First-principles data

amorphous Ga2O3, Ga atom (neighbours O at 1.86, 1.87, 1.91 and 1.92 Å; nearest metal Ga at 2.78 Å; 1.9 Å from the defect) at an O vacancy (charge +1; the missing O was bonded to 3 Ga; nearest metals Ga at 1.7 Å, Ga at 1.9 Å, Ga at 2.1 Å, Ga at 3.0 Å and Ga at 3.5 Å); r²SCAN (remark: not checked against measurements; a learned potential made the glass; this method's Ga and In couplings were 30 to 70% too small in two measured radicals; the isotropic part lacks core polarization; this form is never the stable one in HSE06); isotropic ⁶⁹Ga hyperfine coupling: 325 MHz; principal ⁶⁹Ga hyperfine value (smallest in size): 306 MHz; principal ⁶⁹Ga hyperfine value (middle in size): 308 MHz; principal ⁶⁹Ga hyperfine value (largest in size): 361 MHz
amorphous In-Ga-Zn oxide (In:Ga:Zn = 1:1:4), Ga atom (neighbours O at 1.81, 1.82, 1.84 and 1.89 Å; nearest metal Zn at 2.79 Å; 4.6 Å from the defect) at an O vacancy (charge +1; the missing O was bonded to 1 In, 1 Ga and 1 Zn; nearest metals Ga at 1.7 Å, In at 2.1 Å, Zn at 2.4 Å, In at 3.5 Å and In at 3.5 Å); HSE06 on r²SCAN geometries (remark: not checked against measurements; a learned potential made the glass; it may ionize in a larger cell; this method's Ga and In couplings were 30 to 70% too small in two measured radicals; the isotropic part lacks core polarization; this form is never the stable one in HSE06); isotropic ⁶⁹Ga hyperfine coupling: 82.0 MHz; principal ⁶⁹Ga hyperfine value (smallest in size): 77.0 MHz; principal ⁶⁹Ga hyperfine value (middle in size): 77.0 MHz; principal ⁶⁹Ga hyperfine value (largest in size): 92.0 MHz
amorphous In-Ga-Zn oxide (In:Ga:Zn = 5:1:6), Ga atom (neighbours O at 1.85, 1.86 and 1.91 Å; H at 1.58 Å; nearest metal In at 2.99 Å; 1.58 Å from the defect) at an O vacancy holding two H (charge +1; as one H on metal and a hydroxyl; the missing O was bonded to 2 In and 1 Ga; nearest metals Ga at 1.9 Å, In at 2.4 Å, In at 2.5 Å, Zn at 3.2 Å and Zn at 3.7 Å); HSE06 on r²SCAN geometries (remark: not checked against measurements; a learned potential made the glass; this method's Ga and In couplings were 30 to 70% too small in two measured radicals; the isotropic part lacks core polarization; this form is never the stable one in HSE06); isotropic ⁶⁹Ga hyperfine coupling: 221 MHz; principal ⁶⁹Ga hyperfine value (smallest in size): 211 MHz; principal ⁶⁹Ga hyperfine value (middle in size): 212 MHz; principal ⁶⁹Ga hyperfine value (largest in size): 240 MHz
a-Ga-Zn-O (cation ratio Ga:Zn = 2:1), Ga atom (neighbours O at 1.85, 1.88 and 1.89 Å; nearest metal Ga at 3.04 Å; 1.84 Å from the defect) with the most spin in its sphere at an O vacancy holding one H (charge 0; as H on metal; the missing O was bonded to 2 Ga and 1 Zn; nearest metals Ga at 1.8 Å, Ga at 2.1 Å, Zn at 2.4 Å, Ga at 3.6 Å and Ga at 3.6 Å); HSE06 on r²SCAN geometries (remark: not checked against measurements; a learned potential made the glass; it may ionize in a larger cell; this method's Ga and In couplings were 30 to 70% too small in two measured radicals; the isotropic part lacks core polarization; this form is never the stable one in HSE06); isotropic ⁶⁹Ga hyperfine coupling: 3865 MHz; principal ⁶⁹Ga hyperfine value (smallest in size): 3790 MHz; principal ⁶⁹Ga hyperfine value (middle in size): 3791 MHz; principal ⁶⁹Ga hyperfine value (largest in size): 4014 MHz
amorphous phase of In-Ga-Zn-O with 1:3:6 cation stoichiometry, Ga atom (neighbours O at 1.83, 1.90 and 1.90 Å; nearest metal Zn at 2.93 Å; 1.81 Å from the defect) with the most spin in its sphere at an O vacancy (charge +1; the missing O was bonded to 2 Ga and 1 Zn; nearest metals Ga at 1.8 Å, Zn at 2.2 Å, Ga at 2.3 Å, Zn at 3.1 Å and Ga at 3.1 Å); LAK on r²SCAN geometries (remark: not checked against measurements; a learned potential made the glass; it may ionize in a larger cell; the isotropic part lacks core polarization; this form is never the stable one in HSE06); isotropic ⁶⁹Ga hyperfine coupling: 2766 MHz; principal ⁶⁹Ga hyperfine value (smallest in size): 2694 MHz; principal ⁶⁹Ga hyperfine value (middle in size): 2695 MHz; principal ⁶⁹Ga hyperfine value (largest in size): 2909 MHz
InGaZnO4 quenched into the amorphous state at 3 K ps⁻¹, Ga atom (neighbours O at 1.84, 1.89 and 1.89 Å; nearest metal Zn at 2.95 Å; 1.84 Å from the defect) with the most spin in its sphere at an O vacancy (charge +1; the missing O was bonded to 1 Ga and 2 Zn; nearest metals Ga at 1.8 Å, Zn at 2.1 Å, Zn at 2.1 Å, Zn at 3.2 Å and Zn at 3.5 Å); HSE06 on r²SCAN geometries (remark: not checked against measurements; a learned potential made the glass; this method's Ga and In couplings were 30 to 70% too small in two measured radicals; the isotropic part lacks core polarization; this form is never the stable one in HSE06); isotropic ⁶⁹Ga hyperfine coupling: 2295 MHz; principal ⁶⁹Ga hyperfine value (smallest in size): 2218 MHz; principal ⁶⁹Ga hyperfine value (middle in size): 2218 MHz; principal ⁶⁹Ga hyperfine value (largest in size): 2450 MHz
a-Ga-Zn-O (cation ratio Ga:Zn = 1:1), Ga atom (neighbours O at 1.83, 1.93, 1.98, 2.13 and 2.16 Å; nearest metal Ga at 2.99 Å; 3.9 Å from the defect) at an O vacancy (charge +1; the missing O was bonded to 2 Ga and 2 Zn; nearest metals Ga at 1.8 Å, Ga at 1.8 Å, Zn at 2.3 Å, Zn at 2.4 Å and Zn at 3.5 Å); r²SCAN (remark: not checked against measurements; a learned potential made the glass; this method's Ga and In couplings were 30 to 70% too small in two measured radicals; the isotropic part lacks core polarization; this form is never the stable one in HSE06); isotropic ⁶⁹Ga hyperfine coupling: 124 MHz; principal ⁶⁹Ga hyperfine value (smallest in size): 122 MHz; principal ⁶⁹Ga hyperfine value (middle in size): 122 MHz; principal ⁶⁹Ga hyperfine value (largest in size): 129 MHz
a-Ga-Zn-O (cation ratio Ga:Zn = 5:1), Ga atom (neighbours O at 1.86, 1.92, 1.92, 1.94 and 2.02 Å; nearest metal Ga at 2.82 Å; 4.04 Å from the defect) at interstitial H (charge 0; as H on metal; nearest metals Ga at 2.0 Å, Ga at 2.4 Å, Ga at 2.9 Å, Ga at 3.0 Å and Ga at 3.0 Å); LAK on r²SCAN geometries (remark: a learned potential made the glass; the isotropic part lacks core polarization; this form is never the stable one in HSE06); isotropic ⁶⁹Ga hyperfine coupling: 20.6 MHz; principal ⁶⁹Ga hyperfine value (smallest in size): 18.2 MHz; principal ⁶⁹Ga hyperfine value (middle in size): 18.6 MHz; principal ⁶⁹Ga hyperfine value (largest in size): 25.1 MHz
amorphous phase of In-Ga-Zn-O with 1:4:1 cation stoichiometry, Ga atom (neighbours O at 1.84, 1.87 and 1.87 Å; nearest metal In at 3.03 Å; 1.81 Å from the defect) with the most spin in its sphere at an O vacancy (charge +1; the missing O was bonded to 2 Ga and 1 Zn; nearest metals Ga at 1.8 Å, Ga at 1.9 Å, Zn at 2.2 Å, Zn at 3.6 Å and Zn at 3.7 Å); LAK on r²SCAN geometries (remark: not checked against measurements; a learned potential made the glass; the isotropic part lacks core polarization; this form is never the stable one in HSE06); isotropic ⁶⁹Ga hyperfine coupling: 1350 MHz; principal ⁶⁹Ga hyperfine value (smallest in size): 1290 MHz; principal ⁶⁹Ga hyperfine value (middle in size): 1294 MHz; principal ⁶⁹Ga hyperfine value (largest in size): 1466 MHz
a-In-Ga-O (cation ratio In:Ga = 1:2), Ga atom (neighbours O at 1.82, 1.87, 1.90 and 1.90 Å; nearest metal Ga at 2.99 Å; 5.39 Å from the defect) at an O vacancy holding one H (charge 0; as H on metal; the missing O was bonded to 1 In and 3 Ga; nearest metals Ga at 2.1 Å, In at 2.1 Å, Ga at 2.3 Å, Ga at 2.4 Å and Ga at 3.3 Å); LAK on r²SCAN geometries (remark: not checked against measurements; a learned potential made the glass; the isotropic part lacks core polarization; this form is never the stable one in HSE06); isotropic ⁶⁹Ga hyperfine coupling: 74.5 MHz; principal ⁶⁹Ga hyperfine value (smallest in size): 70.8 MHz; principal ⁶⁹Ga hyperfine value (middle in size): 71.0 MHz; principal ⁶⁹Ga hyperfine value (largest in size): 81.6 MHz
a-Ga-Zn-O (cation ratio Ga:Zn = 1:2), Ga atom (neighbours O at 1.84, 1.84, 1.87 and 1.88 Å; nearest metal Ga at 3.02 Å; 2.66 Å from the defect) at interstitial H (charge 0; as H on metal; nearest metals Zn at 1.8 Å, Zn at 2.3 Å, Zn at 2.4 Å, Ga at 2.7 Å and Ga at 2.8 Å); LAK on r²SCAN geometries (remark: a learned potential made the glass; the structure isn't a minimum in HSE06; the isotropic part lacks core polarization; this form is never the stable one in HSE06); isotropic ⁶⁹Ga hyperfine coupling: -46.6 MHz; principal ⁶⁹Ga hyperfine value (smallest in size): -45.1 MHz; principal ⁶⁹Ga hyperfine value (middle in size): -46.1 MHz; principal ⁶⁹Ga hyperfine value (largest in size): -48.6 MHz
amorphous phase of In-Ga-Zn-O with 1:3:2 cation stoichiometry, Ga atom (neighbours O at 1.82, 1.85 and 1.86 Å; nearest metal Ga at 3.04 Å; 1.83 Å from the defect) with the most spin in its sphere at an O vacancy holding one H (charge 0; as H on metal; the missing O was bonded to 1 Ga and 3 Zn; nearest metals Zn at 1.4 Å, Ga at 1.8 Å, Ga at 3.2 Å, Zn at 3.4 Å and Ga at 3.6 Å); HSE06 on r²SCAN geometries (remark: not checked against measurements; a learned potential made the glass; this method's Ga and In couplings were 30 to 70% too small in two measured radicals; the isotropic part lacks core polarization; this form is never the stable one in HSE06); isotropic ⁶⁹Ga hyperfine coupling: 1601 MHz; principal ⁶⁹Ga hyperfine value (smallest in size): 1529 MHz; principal ⁶⁹Ga hyperfine value (middle in size): 1533 MHz; principal ⁶⁹Ga hyperfine value (largest in size): 1740 MHz
a-In-Ga-O (cation ratio In:Ga = 1:5), Ga atom (neighbours O at 1.85, 1.89, 1.92, 1.97 and 2.11 Å; nearest metal Ga at 2.91 Å; 4.99 Å from the defect) at an O vacancy (charge +1; the missing O was bonded to 1 In and 3 Ga; nearest metals Ga at 1.9 Å, Ga at 2.2 Å, Ga at 2.3 Å, In at 2.5 Å and Ga at 3.4 Å); LAK on r²SCAN geometries (remark: not checked against measurements; a learned potential made the glass; the isotropic part lacks core polarization; this form is never the stable one in HSE06); isotropic ⁶⁹Ga hyperfine coupling: 96.0 MHz; principal ⁶⁹Ga hyperfine value (smallest in size): 93.0 MHz; principal ⁶⁹Ga hyperfine value (middle in size): 93.0 MHz; principal ⁶⁹Ga hyperfine value (largest in size): 103 MHz
a-Ga-Zn-O (cation ratio Ga:Zn = 1:5), Ga atom (neighbours O at 1.79, 1.83 and 1.93 Å; nearest metal Zn at 2.82 Å; 1.78 Å from the defect) with the most spin in its sphere at an O vacancy (charge +1; the missing O was bonded to 1 Ga and 2 Zn; nearest metals Ga at 1.8 Å, Zn at 1.8 Å, Zn at 1.8 Å, Zn at 3.1 Å and Zn at 3.4 Å); HSE06 on r²SCAN geometries (remark: not checked against measurements; a learned potential made the glass; this method's Ga and In couplings were 30 to 70% too small in two measured radicals; the isotropic part lacks core polarization; this form is never the stable one in HSE06); isotropic ⁶⁹Ga hyperfine coupling: 1043 MHz; principal ⁶⁹Ga hyperfine value (smallest in size): 992 MHz; principal ⁶⁹Ga hyperfine value (middle in size): 996 MHz; principal ⁶⁹Ga hyperfine value (largest in size): 1140 MHz
amorphous phase of In-Ga-Zn-O with 4:2:3 cation stoichiometry, Ga atom (neighbours O at 1.80, 1.80 and 1.86 Å; nearest metal Ga at 3.04 Å; 1.74 Å from the defect) at an O vacancy (charge +1; the missing O was bonded to 2 In and 1 Ga; nearest metals Ga at 1.7 Å, In at 2.0 Å, In at 2.1 Å, In at 3.1 Å and Ga at 3.2 Å); HSE06 on r²SCAN geometries (remark: not checked against measurements; a learned potential made the glass; this method's Ga and In couplings were 30 to 70% too small in two measured radicals; the isotropic part lacks core polarization; this form is never the stable one in HSE06); isotropic ⁶⁹Ga hyperfine coupling: 564 MHz; principal ⁶⁹Ga hyperfine value (smallest in size): 531 MHz; principal ⁶⁹Ga hyperfine value (middle in size): 532 MHz; principal ⁶⁹Ga hyperfine value (largest in size): 629 MHz
amorphous In-Ga-Zn oxide (In:Ga:Zn = 2:1:1), metal with the most spin at an O vacancy (charge +1); LAK on r²SCAN geometries (remark: not checked against measurements; a learned potential made the glass; the isotropic part lacks core polarization; such forms are almost never the stable ones; some sites may ionize in a larger cell); isotropic ⁶⁹Ga hyperfine coupling (mean over 5 sites where that is Ga): 1703 MHz; isotropic ⁶⁹Ga hyperfine coupling (lowest of 5 sites where that is Ga): 598 MHz; isotropic ⁶⁹Ga hyperfine coupling (highest of 5 sites where that is Ga): 2303 MHz; scatter (1σ) of the isotropic ⁶⁹Ga hyperfine coupling (over 5 sites where that is Ga): 647 MHz
a-In-Ga-O (cation ratio In:Ga = 1:1), Ga atom (neighbours O at 1.86, 1.89 and 1.91 Å; nearest metal Ga at 3.13 Å; 1.99 Å from the defect) with the most spin in its sphere at an O vacancy (charge +1; the missing O was bonded to 3 Ga; nearest metals Ga at 2.0 Å, Ga at 2.0 Å, Ga at 2.4 Å, In at 3.4 Å and Ga at 3.7 Å); HSE06 on r²SCAN geometries (remark: not checked against measurements; a learned potential made the glass; it may ionize in a larger cell; this method's Ga and In couplings were 30 to 70% too small in two measured radicals; the isotropic part lacks core polarization; this form is never the stable one in HSE06); isotropic ⁶⁹Ga hyperfine coupling: 3635 MHz; principal ⁶⁹Ga hyperfine value (smallest in size): 3560 MHz; principal ⁶⁹Ga hyperfine value (middle in size): 3561 MHz; principal ⁶⁹Ga hyperfine value (largest in size): 3785 MHz
amorphous phase of In-Ga-Zn-O with 1:2:1 cation stoichiometry, Ga atom (neighbours O at 1.82, 1.83 and 1.87 Å; nearest metal Ga at 2.95 Å; 1.88 Å from the defect) at an O vacancy (charge +1; the missing O was bonded to 3 Ga; nearest metals Ga at 1.7 Å, Ga at 1.9 Å, Ga at 2.6 Å, Ga at 3.4 Å and Zn at 3.4 Å); HSE06 on r²SCAN geometries (remark: not checked against measurements; a learned potential made the glass; this method's Ga and In couplings were 30 to 70% too small in two measured radicals; the isotropic part lacks core polarization; this form is never the stable one in HSE06); isotropic ⁶⁹Ga hyperfine coupling: 1000 MHz; principal ⁶⁹Ga hyperfine value (smallest in size): 945 MHz; principal ⁶⁹Ga hyperfine value (middle in size): 948 MHz; principal ⁶⁹Ga hyperfine value (largest in size): 1107 MHz
amorphous phase of In-Ga-Zn-O with 2:2:1 cation stoichiometry, Ga atom (neighbours O at 1.85, 1.86, 1.86 and 1.90 Å; nearest metal In at 2.82 Å; 2.33 Å from the defect) at interstitial H (charge 0; as H on metal; nearest metals In at 2.3 Å, Ga at 2.3 Å, In at 2.4 Å, Ga at 2.4 Å and Ga at 2.9 Å); LAK on r²SCAN geometries (remark: a learned potential made the glass; the isotropic part lacks core polarization; this form is never the stable one in HSE06); isotropic ⁶⁹Ga hyperfine coupling: -66.7 MHz; principal ⁶⁹Ga hyperfine value (smallest in size): -64.6 MHz; principal ⁶⁹Ga hyperfine value (middle in size): -67.1 MHz; principal ⁶⁹Ga hyperfine value (largest in size): -68.4 MHz
amorphous In-Ga-Zn oxide (In:Ga:Zn = 2:3:1), Ga atom (neighbours O at 1.83, 1.84 and 1.91 Å; nearest metal Zn at 3.12 Å; 1.85 Å from the defect) with the most spin in its sphere at an O vacancy (charge +1; the missing O was bonded to 2 Ga and 1 Zn; nearest metals Ga at 1.8 Å, Zn at 2.0 Å, In at 2.5 Å, Ga at 3.0 Å and Zn at 3.2 Å); HSE06 on r²SCAN geometries (remark: not checked against measurements; a learned potential made the glass; it may ionize in a larger cell; this method's Ga and In couplings were 30 to 70% too small in two measured radicals; the isotropic part lacks core polarization; this form is never the stable one in HSE06); isotropic ⁶⁹Ga hyperfine coupling: 2157 MHz; principal ⁶⁹Ga hyperfine value (smallest in size): 2093 MHz; principal ⁶⁹Ga hyperfine value (middle in size): 2095 MHz; principal ⁶⁹Ga hyperfine value (largest in size): 2282 MHz
a-In-Ga-O (cation ratio In:Ga = 3:1), metal with the most spin at an O vacancy (charge +1); LAK on r²SCAN geometries (remark: not checked against measurements; a learned potential made the glass; the isotropic part lacks core polarization; such forms are almost never the stable ones; some sites may ionize in a larger cell); isotropic ⁶⁹Ga hyperfine coupling (mean over 9 sites where that is Ga): 1654 MHz; isotropic ⁶⁹Ga hyperfine coupling (lowest of 9 sites where that is Ga): 1025 MHz; isotropic ⁶⁹Ga hyperfine coupling (highest of 9 sites where that is Ga): 2392 MHz; scatter (1σ) of the isotropic ⁶⁹Ga hyperfine coupling (over 9 sites where that is Ga): 472 MHz
amorphous In-Ga-Zn oxide (In:Ga:Zn = 1:1:2), Ga atom (neighbours O at 1.83, 1.85 and 1.86 Å; H at 1.63 Å; nearest metal Ga at 3.02 Å; 1.63 Å from the defect) at an O vacancy holding two H (charge +1; as two H on metals; the missing O was bonded to 1 Ga and 2 Zn; nearest metals Ga at 1.9 Å, Zn at 2.0 Å, Zn at 2.2 Å, Zn at 3.2 Å and Ga at 3.3 Å); HSE06 on r²SCAN geometries (remark: a learned potential made the glass; the structure isn't a minimum in HSE06; this method's Ga and In couplings were 30 to 70% too small in two measured radicals; the isotropic part lacks core polarization; this form is never the stable one in HSE06); isotropic ⁶⁹Ga hyperfine coupling: 34.2 MHz; principal ⁶⁹Ga hyperfine value (smallest in size): 28.7 MHz; principal ⁶⁹Ga hyperfine value (middle in size): 29.2 MHz; principal ⁶⁹Ga hyperfine value (largest in size): 44.6 MHz
a-In-Ga-O (cation ratio In:Ga = 2:1), Ga atom (neighbours O at 1.84, 1.88 and 1.89 Å; nearest metal Ga at 3.13 Å; 1.81 Å from the defect) with the most spin in its sphere at an O vacancy (charge +1; the missing O was bonded to 2 In and 2 Ga; nearest metals Ga at 1.8 Å, In at 2.5 Å, Ga at 2.6 Å, In at 2.8 Å and Ga at 3.4 Å); HSE06 on r²SCAN geometries (remark: not checked against measurements; a learned potential made the glass; it may ionize in a larger cell; this method's Ga and In couplings were 30 to 70% too small in two measured radicals; the isotropic part lacks core polarization; this form is never the stable one in HSE06); isotropic ⁶⁹Ga hyperfine coupling: 2607 MHz; principal ⁶⁹Ga hyperfine value (smallest in size): 2536 MHz; principal ⁶⁹Ga hyperfine value (middle in size): 2537 MHz; principal ⁶⁹Ga hyperfine value (largest in size): 2749 MHz
amorphous phase of In-Ga-Zn-O with 3:2:1 cation stoichiometry, Ga atom (neighbours O at 1.85, 1.86 and 1.86 Å; nearest metal In at 2.89 Å; 1.96 Å from the defect) with the most spin in its sphere at an O vacancy holding one H (charge 0; as H on metal; the missing O was bonded to 1 In, 2 Ga and 1 Zn; nearest metals In at 1.8 Å, Ga at 2.0 Å, Zn at 2.2 Å, Ga at 2.5 Å and Ga at 3.5 Å); HSE06 on r²SCAN geometries (remark: not checked against measurements; a learned potential made the glass; it may ionize in a larger cell; this method's Ga and In couplings were 30 to 70% too small in two measured radicals; the isotropic part lacks core polarization; this form is never the stable one in HSE06); isotropic ⁶⁹Ga hyperfine coupling: 1209 MHz; principal ⁶⁹Ga hyperfine value (smallest in size): 1158 MHz; principal ⁶⁹Ga hyperfine value (middle in size): 1159 MHz; principal ⁶⁹Ga hyperfine value (largest in size): 1309 MHz